Task: estimate the optB88-vdW//rev-vdW-DF2 result for the reaction CH3CH(CH3)OH* → CH3CH(CH2)OH* + H* on Ru(0001) precovered with 3.1 Me-amd per nm² (1.59 nm² cell, Me-amd: N,N'-dimethylacetamidinate) (remark: the same calculation in rev-vdW-DF2 missed its lab check on clean surfaces' barriers; the barrier may be too high, as the path starts above the reactants' lowest state; it binds differently on the clean surface; the clean surface's cell may differ in width).
Answer: E_TS(covered) − E_TS(clean), both relative to the gas phase 1.07 eV

Q: What does r²SCAN+rVV10//rev-vdW-DF2 give for the reaction HCOOH* → COOH* + H* on Rh(111) precovered with 3.0 PF3 per nm² (1.01 nm² cell) (remark: the same calculation in rev-vdW-DF2 missed its lab check on clean surfaces' barriers; the slab's lower magnetic state isn't used; the clean surface's value is doubtful)?
A: The E_TS(covered) − E_TS(clean), both relative to the gas phase is -0.12 eV.